{"formula": "Ca2RhPt3Si4", "sg": "C222", "case": "Sc substituting for Ca, 1 in 6", "xc": "r2SCAN", "electronic density of states near the Fermi level (within about 0.4 eV) [states/eV per atom]": 0.363}
{"formula": "N5V2W3", "sg": "P-6m2", "case": "vanadium-site tin, substituted fraction x = 1/8", "xc": "MVS", "remark": "doubtful: the cells may differ in a second way, such as a distortion that only some of them made, so their differences needn't come from the stated change", "electronic density of states near the Fermi level (within about 0.4 eV) [states/eV per atom]": 0.391}
{"formula": "ordered Zr1.5Ti1.5Au", "sg": "Pmm2", "case": "neutral gold vacancy defect (site 1 of 2), cell size N_atoms = 32", "xc": "BEEF-vdW", "electronic density of states near the Fermi level (within about 0.4 eV) [states/eV per atom]": 1.233}
{"formula": "Zr3Ti3Ge2P", "sg": "P-62m", "case": "neutral B interstitial, 27-atom cell", "xc": "HSE06", "electronic density of states near the Fermi level (within about 0.4 eV) [states/eV per atom]": 0.319}
{"formula": "PdSb2U", "sg": "P4/nmm", "case": "neutral palladium self-interstitial, cell size N_atoms = 32", "xc": "mBEEF", "electronic density of states near the Fermi level (within about 0.4 eV) [states/eV per atom]": 0.876, "spin polarization P close to the Fermi level [%]": 2.74, "M_tot per cell [μ_B]": 0.628, "maximum local spin moment [μ_B]": 2.405}
{"formula": "Al4C5Zr2", "sg": "R-3m", "case": "zirconium-site molybdenum, substituted fraction x = 1/6", "xc": "LDA", "electronic density of states near the Fermi level (within about 0.4 eV) [states/eV per atom]": 0.195}
{"formula": "Y5Zn2Bi", "sg": "I4/mcm", "case": "neutral Y vacancy (12-fold site), 32-atom cell", "xc": "HSE06", "electronic density of states near the Fermi level (within about 0.4 eV) [states/eV per atom]": 0.581}
{"formula": "AgNbS4Ta", "case": "isolated sheet", "xc": "r2SCAN", "electronic density of states near the Fermi level (within about 0.4 eV) [states/eV per atom]": 0.404}
{"formula": "AuBaGe", "sg": "P6_3/mmc", "xc": "TM", "electronic density of states near the Fermi level (within about 0.4 eV) [states/eV per atom]": 0.737}
{"formula": "S3Zr2", "sg": "P-31c", "case": "zirconium-site titanium (site 2 of 3), substituted fraction x = 1/16", "xc": "PBEsol", "electronic density of states near the Fermi level (within about 0.4 eV) [states/eV per atom]": 0.440}
{"formula": "Pd2Pt3Zn4", "sg": "P-3m1", "xc": "TM", "electronic density of states near the Fermi level (within about 0.4 eV) [states/eV per atom]": 0.314}
{"formula": "BaGaP2O8", "sg": "C2/m", "case": "Se substituting for P, 1 in 8", "xc": "HSE06", "remark": "doubtful: the average over energy may be far from the value at the Fermi level itself, and can even change the other way", "electronic density of states near the Fermi level (within about 0.4 eV) [states/eV per atom]": 0.403}
{"formula": "BaIr2B2", "sg": "I4/mmm", "case": "O substituting for B, 1 in 10", "xc": "vdW-DF", "electronic density of states near the Fermi level (within about 0.4 eV) [states/eV per atom]": 0.283}
{"formula": "A15 Mo3Sn", "sg": "Pm-3n", "case": "Y substituting for Mo, 1 in 24", "xc": "r2SCAN", "electronic density of states near the Fermi level (within about 0.4 eV) [states/eV per atom]": 0.538}
{"formula": "Al8NiSc2", "sg": "P4/mmm", "case": "neutral nickel self-interstitial, cell size N_atoms = 44", "xc": "TASK", "electronic density of states near the Fermi level (within about 0.4 eV) [states/eV per atom]": 0.292}
{"formula": "C6CrNb2Ta3", "sg": "P3m1", "case": "chromium-site iron, substituted fraction x = 1/4", "xc": "optPBE-vdW", "electronic density of states near the Fermi level (within about 0.4 eV) [states/eV per atom]": 0.385, "spin polarization P close to the Fermi level [%]": 5.65, "M_tot per cell [μ_B]": 6.982, "maximum local spin moment [μ_B]": 2.025}
{"formula": "Au6La", "sg": "C2/c", "xc": "PBEsol", "electronic density of states near the Fermi level (within about 0.4 eV) [states/eV per atom]": 0.385, "Hill shear modulus [GPa]": 24.39, "isotropic Young's modulus in the Voigt–Reuss–Hill (VRH) scheme [GPa]": 68.98, "Poisson's ratio (Voigt–Reuss–Hill average)": 0.414, "longitudinal sound velocity v_l (polycrystalline) [km/s]": 3.213, "transverse sound velocity v_t of the polycrystalline aggregate [km/s]": 1.229}
{"formula": "Cu2Pt9Ta", "sg": "P4/mmm", "case": "neutral antisite tantalum on the copper sublattice, cell size N_atoms = 24", "xc": "PBEsol", "electronic density of states near the Fermi level (within about 0.4 eV) [states/eV per atom]": 0.718}
{"formula": "FeSN", "sg": "Pmn21", "xc": "r²SCAN+SOC", "electronic density of states near the Fermi level (within about 0.4 eV) [states/eV per atom]": 0.200, "maximum local spin moment [μ_B]": 0.809, "max. abs. orbital moment on a single atom [μ_B]": 0.003}
{"formula": "Fe4GaVW2", "sg": "Pmmm", "xc": "r2SCAN", "remark": "doubtful", "electronic density of states near the Fermi level (within about 0.4 eV) [states/eV per atom]": 0.895, "spin polarization P close to the Fermi level [%]": 12.19, "Hill shear modulus [GPa]": 65.21, "isotropic Young's modulus in the Voigt–Reuss–Hill (VRH) scheme [GPa]": 169.0, "maximum local spin moment [μ_B]": 2.465, "E_mix (ref. V3Fe4Ga and W3Fe4Ga, both Pmmm) [meV per atom]": 33.36}
{"formula": "Pt8W", "sg": "I4/mmm", "case": "platinum-site palladium (next to 10 Pt and 2 W), substituted fraction x = 1/24", "xc": "r²SCAN+SOC", "electronic density of states near the Fermi level (within about 0.4 eV) [states/eV per atom]": 0.780}
{"formula": "B20 NiSi", "sg": "P213", "case": "Bi substituting for Si, 1 in 16", "xc": "r²SCAN+SOC", "electronic density of states near the Fermi level (within about 0.4 eV) [states/eV per atom]": 0.322}
{"formula": "GeHf2SiTi", "sg": "Cm", "xc": "r2SCAN", "electronic density of states near the Fermi level (within about 0.4 eV) [states/eV per atom]": 0.592, "E_mix (ref. Hf2TiSi2 and Hf2TiGe2, both C2/m) [meV per atom]": 1.388}
{"formula": "ditantalum nitride", "sg": "P-31m", "case": "tantalum-site molybdenum, substituted fraction x = 1/18", "xc": "r²SCAN+SOC", "electronic density of states near the Fermi level (within about 0.4 eV) [states/eV per atom]": 0.377}
{"formula": "InNi5Se", "sg": "P4/mmm", "case": "selenium-site sulfur, substituted fraction x = 1/4", "xc": "PBEsol", "electronic density of states near the Fermi level (within about 0.4 eV) [states/eV per atom]": 0.590}
{"formula": "HfN7Nb2Zr4", "sg": "Cm", "case": "neutral zirconium vacancy defect (site 4 of 4), cell size N_atoms = 42", "xc": "r2SCAN", "electronic density of states near the Fermi level (within about 0.4 eV) [states/eV per atom]": 0.320}
{"formula": "IrCoNi2Al4", "sg": "R-3m", "case": "Pd substituting for Ir, 1 in 4", "xc": "LDA", "electronic density of states near the Fermi level (within about 0.4 eV) [states/eV per atom]": 0.551, "M_tot per cell [μ_B]": 0.007, "maximum local spin moment [μ_B]": 0.001}
{"formula": "Al3RhRu2", "sg": "P4/mmm", "case": "rhodium-site manganese, substituted fraction x = 1/4", "xc": "r²SCAN+rVV10", "electronic density of states near the Fermi level (within about 0.4 eV) [states/eV per atom]": 0.501, "spin polarization P close to the Fermi level [%]": -7.71, "M_tot per cell [μ_B]": 3.848, "maximum local spin moment [μ_B]": 3.629}
{"formula": "Pd2Si2Zn", "sg": "C2/m", "xc": "mBEEF", "electronic density of states near the Fermi level (within about 0.4 eV) [states/eV per atom]": 0.292}
{"formula": "CGe4Si9", "sg": "Cm", "xc": "GFN1-xTB (tight binding)", "electronic density of states near the Fermi level (within about 0.4 eV) [states/eV per atom]": 0.088}
{"formula": "Ga2IrLaPd", "sg": "P4/nmm", "xc": "optB88-vdW", "electronic density of states near the Fermi level (within about 0.4 eV) [states/eV per atom]": 0.714}
{"formula": "InMg5", "sg": "Cmmm", "case": "neutral magnesium vacancy defect (site 3 of 3), cell size N_atoms = 36", "xc": "HSE06", "electronic density of states near the Fermi level (within about 0.4 eV) [states/eV per atom]": 0.393}